DFT results

| Crystal | System | Theory | Remark | Result |
|---|---|---|---|---|
| water attack on SiH2(OH)–OSiH3 (molecular model of hydridosilsesquioxane) in the aqueous phase with cleavage of the Si–O bond | associative route in pure H₂O, 3 explicit waters in addition to the reactants | LC-ωPBE-D3(BJ)/SMD//B3LYP-D4 | this method missed its lab check | Gibbs energy of the reactant complex relative to the separated reactants (25 °C) 16.4 kJ/mol; Gibbs energy of the intermediate relative to the separated reactants (adduct, 25 °C) 84.9 kJ/mol; Gibbs energy of the product complex relative to the separated reactants (25 °C) 25.4 kJ/mol |
| W native oxide, modeled as a-WO3 with 4.1 OH/nm² | reaction O-[C3H9Si]* + Hf(NMe2)4 → O-Hf(NMe2)3* + [C3H9Si]NMe2 (Hf(NMe2)4 = tetrakis(dimethylamido)hafnium) at a full inhibitor layer of (dimethylamino)trimethylsilane (bound by SiMe3(NMe2) + H* → SiC3H9* + C2H7N; 2.7 per nm²), surface cell area 1.46 nm² | r2SCAN+rVV10 | not checked against measurements; a surface atom is drawn up, over an unknown barrier; one patch of a glass that a learned potential made | reaction energy (from the separated reactants to the adsorbed products) 0.53 eV; reaction energy (from the separated reactants to the separated products) 0.56 eV |